r²SCAN run on (100) tetragonal Ni2Co5Fe surface (I4/mmm), 8.7 Å thick film finished: density of states N(E) averaged over approximately EF ± 0.2 eV = 0.898 states/eV per atom, DOS spin polarization near EF = -65.77 %, largest on-site spin moment = 3.163 μ_B
SOGGA11 run on orthorhombic NiW2B2 (Immm), Al substitutional on B, 1 out of 14 finished: density of states N(E) averaged over approximately EF ± 0.4 eV = 0.335 states/eV per atom
r²SCAN run on orthorhombic BiSn3Cu4 (Pmm2) finished: density of states N(E) averaged over approximately EF ± 0.4 eV = 0.358 states/eV per atom
rVV10 run on 1T-vanadium diselenide (P-3m1), N substitutional on Se, 1 out of 18 finished: density of states N(E) averaged over approximately EF ± 0.4 eV = 0.665 states/eV per atom, DOS spin polarization near EF = 20.43 %, net spin magnetic moment per cell = 5.473 μ_B, largest on-site spin moment = 0.992 μ_B
r²SCAN run on (100) tetragonal Cu5Ag2 surface (I4/mmm), 6.9 Å thick film finished: work function Φ = 4.21 eV
r2SCAN+SOC run on PtPd3Au2 (P4/mmm), (101) surface, 13.6 Å film finished: surface formation energy = 1.59 J m⁻²
PBEsol run on Np2Pt2In (P4/mbm), (100) surface, 7.6 Å film finished: net magnetic moment μ = 1.61 μB per atom
PBEsol run on BaAu3Si (I4mm), neutral C interstitial, 25-atom cell, from the pure elements finished: ΔEf = 4.23 eV
AM05 run on hexagonal NbTiCN (P-6m2), P substitutional on C (next to 5 Nb), doped with 16.7% phosphorus finished: density of states N(E) averaged over approximately EF ± 0.4 eV = 0.487 states/eV per atom
HSE06 run on (101) tetragonal Co2Zr3Mg surface (P4/mmm), 5.9 Å thick film finished: DOS spin polarization near EF = 6.55 %, largest on-site spin moment = 1.502 μ_B
PBEsol run on (001) β-lithium aluminum hydride surface, 10.4 Å thick film finished: IP = 6.37 eV
BEEF-vdW run on NbCo (P63/mmc), (10-10) surface, 8.6 Å film finished: calculated energy gap = 0.00 eV